Calculated properties

When the reaction O-H* + HfCpCl3 → O-HfCl3* + CpH (HfCpCl3 = trichloro(cyclopentadienyl)hafnium) at a full inhibitor layer of bis(dimethylamino)dimethylsilane (bound by SiMe2(NMe2)2 + H* → SiC4H12N* + C2H7N; 2.1 per nm²) on amorphous SiO2 with 4.1 OH per nm² (1.45 nm² cell, gas at 10 Pa) is calculated with transition-state theory on optB88-vdW//r²SCAN+rVV10 (remark: not checked against measurements; an unconfirmed saddle; one patch of a glass that a learned potential made; the slab has a lower form; with estimated vibrations), the log k (base 10, k in s⁻¹) for the surface reaction from the adsorbed state at 250 °C is -8.1. When the reaction RuO4 → RuO4* (in which the surface's Si-N bond parts) at a full inhibitor layer of HCOOH (bound by HCOOH + NH2* → CHO2* + NH3; 4.3 per nm²) on amorphous Si3N4 with 4.3 NH2 and 4.3 NH per nm² (1.16 nm² cell, gas at 10 Pa) is calculated with transition-state theory on rev-vdW-DF2//r²SCAN+rVV10 (remark: not checked against measurements; from a constrained structure, not a true saddle; its edge-sharing tetrahedra may be unusually reactive; one patch of a glass that a learned potential made; other bonds change too; the slab has a lower form; with estimated vibrations), the log k (base 10, k in s⁻¹) for the surface reaction from the adsorbed state at 250 °C is -23.9. We ran transition-state theory on optB88-vdW//r²SCAN+rVV10 on the reaction [C5H6O2]H* + HfCl4 → [C5H6O2]HfCl3* + HCl at a full inhibitor layer of acetylacetone (enol) (bound by Hacac → C5H7O2* + ½ H2; 2.5 per nm²) on clean (0001) surface of ruthenium (1.57 nm² cell, gas at 10 Pa) (remark: not checked against measurements; with estimated vibrations) and found that its log k (base 10, k in s⁻¹) for the surface reaction from the adsorbed state at 250 °C is 0.7. We ran transition-state theory on HSE06-D3(BJ)//r²SCAN+rVV10 on the reaction PCl3 → PCl2* + Cl* on amorphous Al2O3 with 7.2 OH per nm² (1.11 nm² cell, gas at 10 Pa) (remark: r2SCAN+rVV10 missed its lab check on sticking probabilities; a lower path may exist; includes a surface proton's move; one patch of a glass that a learned potential made; the slab has a lower form; with estimated vibrations) and found that its log k (base 10, k in s⁻¹) for the surface reaction from the adsorbed state at 250 °C is 0.0. When the reaction [CHO2]* + HfCl4 → Cl* + [CHO2]HfCl3* at a full inhibitor layer of HCOOH (bound by HCOOH → CHO2* + ½ H2; 7.4 per nm²) on clean (110) surface of tungsten (1.48 nm² cell, gas at 10 Pa) is calculated with transition-state theory on rev-vdW-DF2//r²SCAN+rVV10 (remark: not checked against measurements; from a constrained structure, not a true saddle; with estimated vibrations), the log k (base 10, k in s⁻¹) for the surface reaction from the adsorbed state at 250 °C is -8.5. We ran transition-state theory on ωB97M-V//r²SCAN+rVV10 on the reaction O-[C3H9Si]* + Hf(MeCp)2Me2 → O-Hf(MeCp)2Me* + [C3H9Si]Me (Hf(MeCp)2Me2 = dimethylbis(methylcyclopentadienyl)hafnium) at a full inhibitor layer of (dimethylamino)trimethylsilane (bound by SiMe3(NMe2) + H* → SiC3H9* + C2H7N; 2.5 per nm²) on a-HfO$_2$ slab with 6.7 surface OH per nm² (1.19 nm² cell, gas at 10 Pa) (remark: not checked against measurements; from a constrained structure, not a true saddle; one patch of a glass that a learned potential made; with estimated vibrations) and found that its log k (base 10, k in s⁻¹) for the surface reaction from the adsorbed state at 250 °C is -23.7. We ran transition-state theory on HSE06-D3(BJ)//r²SCAN+rVV10 on the reaction O-H* + Ru(PhEt)(Et-chd) → O-Ru(Et-chd)(PhEt·H)* (Ru(PhEt)(Et-chd) = (1-ethyl-1,4-cyclohexadiene)(ethylbenzene)ruthenium) on hydroxylated monoclinic ZrO2(-111), with 4.5 bridging OH per nm² (1.33 nm² cell, gas at 10 Pa) (remark: r2SCAN+rVV10 missed its lab check on sticking probabilities; a higher saddle may lie on the way; a lower path may exist; with estimated vibrations) and found that its log k (base 10, k in s⁻¹) for the surface reaction from the adsorbed state at 250 °C is -8.9. When the reaction Ru(PhEt)(Et-chd) → Ru(PhEt)* + Et-chd* (Ru(PhEt)(Et-chd) = (1-ethyl-1,4-cyclohexadiene)(ethylbenzene)ruthenium) at a full inhibitor layer of acetylacetone (enol) (bound by Hacac → C5H7O2* + ½ H2; 3.4 per nm²) on clean (100) surface of TiN (1.78 nm² cell, gas at 10 Pa) is calculated with transition-state theory on optB88-vdW//r²SCAN+rVV10 (remark: not checked against measurements; a surface atom is drawn up, over an unknown barrier; from a constrained structure, not a true saddle; its electronic state is in doubt; with estimated vibrations), the log k (base 10, k in s⁻¹) for the surface reaction from the adsorbed state at 250 °C is -52.3. We ran transition-state theory on rev-vdW-DF2//r²SCAN+rVV10 on the reaction MoCl5 → MoCl5* (between the inhibitors) at a full inhibitor layer of butylamine (bound by BuNH2 → C4H10N* + ½ H2; 5.9 per nm²) on clean (110) surface of molybdenum (1.54 nm² cell, gas at 10 Pa) (remark: not checked against measurements; each molecule is taken to wait as the bound ion; from a constrained structure, not a true saddle; the adsorbed precursor is ionized, so this holds only at about one per cell; the inhibitors move aside, over an unknown barrier; the top may be a constrained point on the way into the layer; with estimated vibrations) and found that its log k (base 10, k in s⁻¹) for the surface reaction from the adsorbed state at 400 °C is -6.1. We ran transition-state theory on optB88-vdW//r²SCAN+rVV10 on the reaction [C4H9S]* + RuCp2 → C5H5* + [C4H9S]Ru(C5H5) (RuCp2 = bis(cyclopentadienyl)ruthenium) at a full inhibitor layer of butanethiol (bound by BuSH → C4H9S* + ½ H2; 6.1 per nm²) on clean (111) surface of copper (1.48 nm² cell, gas at 10 Pa) (remark: not checked against measurements; a surface atom is drawn up, over an unknown barrier; an inhibitor lifts off the surface, over an unknown barrier; from a constrained structure, not a true saddle; its electronic state is in doubt; with estimated vibrations) and found that its log k (base 10, k in s⁻¹) for the surface reaction from the adsorbed state at 250 °C is -33.8.